Computed values

[r2SCAN+U+rVV10] triclinic FePoBr6 in P-1: effective mass mn* for electrons 12° away from [1−1−1] = 0.45 m0, effective mass mn* for electrons 13° away from [1−11] = 2.5 m0, effective mass mn* for electrons 4° away from [110] = 8.8 m0
[r2SCAN] CaZnOS in P63mc: electron effective mass in the ab plane = 0.27 m0, electron effective mass along the c axis = 0.37 m0
[r2SCAN+rVV10] orthorhombic Rb2B2S5 in Pnma: electron effective mass along the c axis = 0.86 m0, effective electron mass in the a direction = 2.8 m0, electron effective mass along the b axis = 36 m0
[r2SCAN+rVV10] rhombohedral Na4RaSb2 in R-3m: electron effective mass in the ab plane = 0.16 m0, electron effective mass along the c axis = 0.11 m0
[r2SCAN+U] monoclinic NaMoP2O7 in P21/c: conduction-band effective mass at 9° from the a axis = 1.9 m0, electron effective mass along a direction 9° from the reciprocal axis c* = 3.0 m0, electron effective mass along the b axis = 3.3 m0
[r2SCAN] orthorhombic Li2(NH3BH3)(BH4)2 in Pnma: effective electron mass in the a direction = 1.2 m0, electron effective mass along the c axis = 1.4 m0, electron effective mass along the b axis = 3.5 m0
[r2SCAN] monoclinic Ba2HfF8 in Cm: electron effective mass at 13° from the c axis = 1.8 m0, electron effective mass along the b axis = 5.0 m0, me* at 13° from the (100) plane normal = 7.2 m0
[r2SCAN] Nb15MoO40F in C2: electron effective mass along the b axis = 0.59 m0, me* at 6° from the (100) plane normal = 8.3 m0, electron effective mass at 6° from the c axis = 14 m0